| Formula | Symmetry | Theory | Remark | ΔH_mix relative to Cd4SnSTe2Se2 (C2/m) and Cd4MgSTe2Se2 (C2/m) [meV/atom] |
|---|---|---|---|---|
| Cd8MgSnS2Te4Se4 | P2/m | DFT-r2SCAN | doubtful: the cell and its end members may not have kept one structure | -1.269 |